Crystal  Symmetry  Case  Method  Remark  Result
HfZrO4  Pc  Al on Zr's site next to La on Hf's site, an ordered alloy  HSE  the host may rearrange around Al_Zr–La_Hf(+2); the host may rearrange around Al_Zr(+1); the host may rearrange around La_Hf(+2)  binding energy (positive if they attract) (Fermi level at the host's own trapped hole's level) 1.28 eV
Sm(SeO₃)Cl  Pnma, no. 62  cerium-for-samarium substitution  r2SCAN with HSE06 band edges  -  zero phonon line (electron capture at charge +1) 3.80 eV; relaxation energy (electron capture at charge +1) 0.91 eV; mean phonon energy (electron capture at charge +1) 72 meV; lower bound on the Huang Rhys factor (electron capture at charge +1) 12.6; classical barrier to nonradiative capture (electron capture at charge +1) 2.28 eV; emission peak if radiative (electron capture at charge +1) 2.89 eV